DFT results

We ran r2SCAN+rVV10 on a S-on-O substitution (SO) (site 3 of 3) in huntite-type LaFe₃B₄O₁₂ (dopant: S, 4.17%) (remark: not the ground state) and found that its total magnetization of the cell is 30 Bohr magnetons and its maximum spin magnetic moment on a single atom is 4.089 Bohr magnetons.
When a Ca-on-Sc substitution (CaSc) (site 2 of 4) in Sr₃Sc₄O₉ in R3, No. 146 (sublattice concentration 1/8) is calculated with EV93, the total magnetization of the cell is 1.008 Bohr magnetons and the maximum spin magnetic moment on a single atom is 0.201 Bohr magnetons.
When a neutral vacant Br site (VBr) in Zn₂PBr in P4̄m2, No. 115 (simulation box of 32 atoms) is calculated with vdW-DF2 (remark: doubtful: a missing or small moment may come from starting with too little spin, or none), the total magnetization of the cell is 0.000 Bohr magnetons and the maximum spin magnetic moment on a single atom is 0.000 Bohr magnetons.
We ran MS-B86bl on a neutral vacant N site (VN) in GaAl₄NAs₄ in Cm, No. 8 (simulation box of 50 atoms) and found that its total magnetization of the cell is 0.998 Bohr magnetons and its maximum spin magnetic moment on a single atom is 0.064 Bohr magnetons.
We ran HISS on a Sc-on-vanadium substitution (Sc_{V}) in spinel Mg₂VO₄ (sublattice concentration 1/4) and found that its total magnetization of the cell is 2 Bohr magnetons and its maximum spin magnetic moment on a single atom is 0.816 Bohr magnetons.
We ran PBEsol on a Ru-on-vanadium substitution (Ru_{V}) in ZrV₂O₇ in Pa3̄, No. 205 (sublattice concentration 1/8) and found that its total magnetization of the cell is 1 Bohr magnetons and its maximum spin magnetic moment on a single atom is 0.430 Bohr magnetons.
When a Mn-on-Pb substitution (MnPb) in pyrite-type PbO₂ (sublattice concentration 1/8) is calculated with vdW-DF-cx, the total magnetization of the cell is 2.969 Bohr magnetons and the maximum spin magnetic moment on a single atom is 2.680 Bohr magnetons.
When a neutral Bi-on-Se antisite in Bi2Se3 in R-3c (30-atom cell) is calculated with r2SCAN (remark: doubtful: the moment doesn't fit the electron count, so bands are partly filled on this k-mesh), the total magnetization of the cell is 0.753 Bohr magnetons and the maximum spin magnetic moment on a single atom is 0.178 Bohr magnetons.